crystal & space group & theory & remark & hole mass (harmonic mean over directions) [m_e] \\
\hline
CsRbCaBrI$_3$ & Imm2, No. 44 & PBEsol & doubtful & 1.673 \\
lutetium niobium oxide LuNbO$_4$ & P2$_1$/c, No. 14 & r2SCAN+D3(BJ)-ATM & - & 0.928 \\
Fr$_2$Tl$_2$IBr$_3$ & Pm, No. 6 & HSE06 & doubtful & 1.188 \\
GeCdZn5Se7 & R3m & LDA & - & 0.354 \\
francium thallium tantalum oxide FrTl$_2$TaO$_4$ & I-42m, No. 121 & PBEsol & - & 0.754 \\
ZnBiO2I & I4mm & PBEsol & - & 0.672 \\
Ca$_4$SeTe$_3$ & Cmmm, No. 65 & WC & - & 0.335 \\
BeCN$_2$ & I-4m2, No. 119 & TM & doubtful & 0.760 \\
TiZrSnS6 & Cm & r2SCAN+rVV10 & - & 0.924 \\
yttrium gold selenide YAuSe$_2$ & R-3m, No. 166 & EV93 & - & 0.458 \\
zirconium tin platinum sulfide Zr$_2$SnPtS$_8$ & P3m1, No. 156 & r2SCAN+D3(BJ) & doubtful: two programs disagree under rVV10 & 1.976 \\
potassium copper antimonide K$_3$Cu$_3$Sb$_2$ & R-3m, No. 166 & LDA & doubtful & 0.573 \\
scandium zinc aluminum oxide ScZnAlO$_4$ & Imma, No. 74 & r2SCAN+D3(BJ) & - & 1.141 \\
cesium lithium cadmium sulfide CsLiCdS$_2$ & P3m1, No. 156 & LDA & - & 0.615 \\
BaAl$_2$S$_2$Se$_2$ & Cccm, No. 66 & LDA & - & 0.763 \\
Ba5Se4Te & Immm & r²SCAN & - & 0.559 \\